Within harmonic transition-state theory on RPBE//rev-vdW-DF2, the surface reaction cyclo[C(C(CH2)2)CCHC(CH3)CHCH](a) → cyclo[C(C(CH)(CH2))CCHC(CH3)CHCH](a) + H(a) on the Ru(10-15) facet is found to have a log10 of the forward rate constant in s⁻¹ (200 °C) of 9.4, a log10 of the forward rate constant in s⁻¹ (300 °C) of 10.1, a log10 of the forward rate constant in s⁻¹ (400 °C) of 10.6 and a log10 of the backward rate constant in s⁻¹ (300 °C, per site at unit coverages) of 5.6. Within harmonic transition-state theory on r²SCAN+rVV10//rev-vdW-DF2, the reaction cyclo[C(CH2CH3)CH2CHCHCHCH]* → PhEt* + H* on Mo(111) (PhEt: ethylbenzene) (remark: the same calculation in rev-vdW-DF2 missed its lab check on barriers) is found to have a log10 of the forward rate constant in s⁻¹ (200 °C) of 11.6, a log10 of the forward rate constant in s⁻¹ (300 °C) of 11.8, a log10 of the forward rate constant in s⁻¹ (400 °C) of 12.0 and a log10 of the backward rate constant in s⁻¹ (300 °C, per site at unit coverages) of 4.4.